Simulation summary

Compound & Space group & Method & Remark & Result \\
\hline
rhombohedral Hf2Ti2C3N & R3m & r2SCAN & - & formation energy -1.25 eV per atom \\
tetragonal ZrTiW8 & P4/m & r2SCAN & - & density ρ 16.36 g/cc; formation energy ΔEcp relative to the most competing phases 101 meV atom⁻¹; cohesion energy 7.40 eV per atom; total DOS at the Fermi energy 0.49 per eV per atom \\
monoclinic HfO2 & P21/c & G0W0 from r2SCAN & - & calculated direct–fundamental quasiparticle gap difference (G₀W₀, electron–hole interaction neglected) 0.08 eV \\
ZnF2(100) (P42/mnm)/CaMg2N2(0001) (P-3m1) & - & r2SCAN+rVV10 with HSE06 band edges & - & ΔEv (ZnF2 relative to CaMg2N2) -4.29 eV; ΔEc (ZnF2 relative to CaMg2N2) -1.44 eV \\
BaSnO3(100) (Pm-3m) on AuBr(001) (P42/ncm) & - & r2SCAN+rVV10 & - & interfacial work of separation 0.376 J/m2; shortest film–substrate distance 2.80 angstrom; interface dipole (ID) -1.14 eV \\
orthorhombic CoNi & Pmma & r2SCAN & - & density ρ 9.18 g/cc; formation energy ΔEcp relative to the most competing phases 9 meV atom⁻¹; cohesion energy 4.71 eV per atom; total DOS at the Fermi energy 0.54 per eV per atom \\
orthorhombic HoPtAl2 & Cmcm & r2SCAN & 4f moments left out & magnetization M 0.00 μ_B/atom \\
Mo2N(100) (I41/amd) on ZnS(110) (F-43m) & - & r2SCAN+rVV10 & - & shortest film–substrate distance 2.35 angstrom; interface dipole (ID) -0.530 eV \\